Simulation summary

At the r²SCAN on r²SCAN+rVV10 geometries level, a suspended 6-cation-layer-thick TiO2 membrane cut parallel to the (101) plane of anatase (I41/amd) (2×1 cell, bare faces, 1 strontium in place of titanium and 1 oxygen vacancy per 39 Å² cell, dopants in the first cation layer from the surface) (remark: the same calculation in r2SCAN+rVV10 missed its lab check; includes a lasting rearrangement of the host) shows a Sr dopant segregation energy from the center of the film (negative favors segregation) of -1.376 eV per Sr.